DFT results

transition-state theory with Eckart tunneling on ωB97M-V//ωB97X-D3(BJ) gives NiCl2 + SiF2 → Ni(SiClF2)Cl (insertion, gas phase) (remark: this method missed its lab check on rates; in ωB97M-V at 300 °C it's limited by collisions, so only an upper bound; needs a change of spin, so may be far slower; overstated, as the saddle lies below the reactants; may be far slower at low pressure) a log10 of the rate constant in cm³ molecule⁻¹ s⁻¹ (100 °C, triplet path, high-pressure limit) of -9.5, a log10 of the rate constant in cm³ molecule⁻¹ s⁻¹ (200 °C, triplet path, high-pressure limit) of -9.4, a log10 of the rate constant in cm³ molecule⁻¹ s⁻¹ (300 °C, triplet path, high-pressure limit) of -9.4 and a log10 of the rate constant in cm³ molecule⁻¹ s⁻¹ (400 °C, triplet path, high-pressure limit) of -9.4.
transition-state theory with Eckart tunneling on ωB97M-V//ωB97X-D3(BJ) gives the gas-phase ligand exchange Sn(CH3)3Cl + Al(CH3)3 → Sn(CH3)4 + Al(CH3)2Cl (remark: not checked against measurements) a log10 of the rate constant in cm³ molecule⁻¹ s⁻¹ (100 °C, high-pressure limit) of -17.9, a log10 of the rate constant in cm³ molecule⁻¹ s⁻¹ (200 °C, high-pressure limit) of -17.3, a log10 of the rate constant in cm³ molecule⁻¹ s⁻¹ (300 °C, high-pressure limit) of -16.9 and a log10 of the rate constant in cm³ molecule⁻¹ s⁻¹ (400 °C, high-pressure limit) of -16.5.
transition-state theory with Eckart tunneling on ωB97M-V//ωB97X-D3(BJ) gives the gas-phase ligand exchange SiH(N(CH3)2)3 + SiH2Cl2 → SiHCl(N(CH3)2)2 + SiH2ClN(CH3)2 (remark: not checked against measurements; part of the path wasn't followed, so the barrier may be higher) a log10 of the rate constant in cm³ molecule⁻¹ s⁻¹ (100 °C, high-pressure limit) of -22.1, a log10 of the rate constant in cm³ molecule⁻¹ s⁻¹ (200 °C, high-pressure limit) of -20.8, a log10 of the rate constant in cm³ molecule⁻¹ s⁻¹ (300 °C, high-pressure limit) of -20.0 and a log10 of the rate constant in cm³ molecule⁻¹ s⁻¹ (400 °C, high-pressure limit) of -19.4.
transition-state theory with Eckart tunneling on PBE0-D3(BJ)//ωB97X-D3(BJ) predicts that the gas-phase oxidative addition Rh(C2H4)2(acac) + HI -> RhH(C2H4)2(acac)I (acac = acetylacetonate) (acac: acetylacetonate) (remark: the same calculation in ωB97M-V missed its lab check on rates; part of the path wasn't followed, so the barrier may be higher; may be far slower at low pressure) has a log10 of the rate constant in cm³ molecule⁻¹ s⁻¹ (100 °C, high-pressure limit) of -14.1, a log10 of the rate constant in cm³ molecule⁻¹ s⁻¹ (200 °C, high-pressure limit) of -14.0, a log10 of the rate constant in cm³ molecule⁻¹ s⁻¹ (300 °C, high-pressure limit) of -14.0 and a log10 of the rate constant in cm³ molecule⁻¹ s⁻¹ (400 °C, high-pressure limit) of -13.9.